formula & system & method & remark & result \\
\hline
Ti(C$_6$H$_6$)$_2$(ads) → Ti(C$_6$H$_6$)(ads) + C$_6$H$_6$(ads) on C49-TiSi$_2$(021) (Si termination, a < c < b) & - & harmonic transition-state theory on r²SCAN+rVV10//rev-vdW-DF2 & the same calculation in rev-vdW-DF2 missed its lab check on barriers; the path may rise further; only an estimate, as no saddle converged & log10 of the forward rate coefficient in s⁻¹ at 200 °C 11.1; log10 of the forward rate coefficient in s⁻¹ at 300 °C 11.3; log10 of the forward rate coefficient in s⁻¹ at 400 °C 11.5; 300 °C reverse rate constant per site at unit coverages, log10(k/s⁻¹) -8.4; base-10 logarithm of the reactive sticking coefficient at 300 °C 0.0 \\
rhombohedral (R3m) InGaZnO$_4$ in which 4% of the Zn is replaced by Zr ([Zr] = 4.9×10²⁰ cm⁻³) & periodically doped crystal, Ga and Zn segregated by layer, neutral dopants, cell held at the pristine r2SCAN size and shape, no spin-orbit interaction & TASK on r²SCAN geometries & the same calculation in HSE06 missed its lab check & theoretical Δ(E$_C$ − E$_V$) of the pristine host with the same density n of jellium-compensated electrons -0.027 eV; absorption-edge upshift ΔE (undoped host + jellium, same electron concentration n) 1.041 eV; optical effective mass of the undoped host with the same number of electrons added in a jellium background 0.417 m0; bare plasma energy of the jellium-doped host at the same electron density 1.80 eV \\
gas-phase dissociative electron attachment e⁻ + BMe2(acac) → BMe2⁻ + acac & acac: acetylacetonato & CCSD(T)//ωB97X-D3(BJ) & not checked against measurements & thermochemical threshold at 0 K 5.48 eV \\
amorphous In-Ga-O with In:Ga = 3:1 & O atom (bonded to 3 In and 1 Ga; 3.03 Å from the defect) at an O vacancy (charge +2; the missing O was bonded to 2 In and 1 Ga; nearest metals Ga at 2.1 Å, In at 2.5 Å, In at 2.7 Å, In at 3.1 Å and In at 3.2 Å) & r2SCAN meta-GGA & such values missed their lab check; a learned potential made the glass & ¹⁷O quadrupolar coupling constant C_Q 2.12 MHz; η (EFG) 0.63 \\
baddeleyite-type HfO$_2$ & complex of yttrium incorporated on the hafnium sublattice and niobium incorporated on the hafnium sublattice, charge -1, spin 1/2, about C1 symmetry, nucleus: Hf with 7 O at 2.04 to 2.24 Å, 3.4 Å from the atom with the most spin & HSE06 hybrid DFT & hardly checked against measurements for such a metal; the isotropic part lacks core polarization & isotropic hyperfine coupling constant of ¹⁷⁷Hf 17.7 MHz; ¹⁷⁷Hf anisotropic hyperfine parameter b (A∥ = a + 2b) 0.39 MHz \\
amorphous In-Zn oxide (In:Zn = 5:1) & O atom (bonded to 4 In; 2.77 Å from the defect) at interstitial H (charge -1; as H on metal; nearest metals In at 1.9 Å, In at 2.0 Å, In at 2.9 Å, In at 3.1 Å and In at 3.3 Å) & r2SCAN meta-GGA & not checked against measurements; a learned potential made the glass; usually not the lowest form at this charge; includes a lasting rearrangement of the glass; without the cell's charged background, about 0.2 eV higher per unit of positive charge; with the core hole its sign may differ & ΔE$_B$(O 1s, initial state) with respect to the pristine-film O average 0.37 eV; change in the atom's initial-state O 1s binding energy on introducing the defect -0.06 eV \\
vacuum-separated HfO$_2$ (111) slab containing 6 cation layers and constructed from the monoclinic structure (space group P21/c) & adsorbate-free, 2 Gd substituted for Hf and 1 O removed per 49 Å² cell, Gd at the film center & one-shot HSE06 on r²SCAN+rVV10 orbitals and geometries & not checked against measurements; the k-mesh can miss a band edge; 4f levels left out & surface ionization potential on the side where the vacuum level lies higher 7.93 eV; ionisation energy I measured to the lower of the slab's two vacuum levels 7.69 eV; electron affinity referenced to the higher of the slab's two vacuum levels 2.72 eV; electron affinity E$_{ea}$ of the termination with the lower vacuum energy 2.48 eV; theoretical bandgap energy (counting any surface states) 5.21 eV \\
amorphous InGaZnO_x (In/Ga/Zn molar ratio 1/4/1) & Ga atom (bonded to 4 O; 3.08 Å from the defect) at interstitial H (charge -1; as H on metal; nearest metals Zn at 1.7 Å, Zn at 1.7 Å, Ga at 2.6 Å, Ga at 3.1 Å and In at 3.3 Å) & r2SCAN meta-GGA & not checked against measurements; a learned potential made the glass; usually not the lowest form at this charge; without the cell's charged background, about 0.2 eV higher per unit of positive charge; with the core hole its sign may differ & ΔE$_B$(Ga 1s, initial state) with respect to the pristine-film Ga average -0.50 eV; change in the atom's initial-state Ga 1s binding energy on introducing the defect -0.05 eV \\